B2H6 adsorbed on a free monolayer of WS2 (coverage 0.72 per nm², intact) was studied in r²SCAN+rVV10, where its closest nonbonded contact between adsorbate H and surface S equals 2.95 angstrom and its largest change in d(B–H) from the free to the adsorbed molecule equals 0.003 angstrom.